First-principles data

With r2SCAN meta-GGA, we obtain for Fe4Si7 (space group P-4c2, no. 116) a largest atomic moment of 1.37 μB, a magnetisation of 0.36 T, a size of the spin polarisation at Fermi level of 100 % and a lead of parallel spins over the best other order of 19 meV per magnetic atom. Calculations on Fe2CuTlSe2S2 (space group P2, no. 3) with r2SCAN meta-GGA yield a largest atomic moment of 3.21 μB, a magnetisation of 0.00 T and a lead of parallel spins over the best other order of -460 meV per magnetic atom.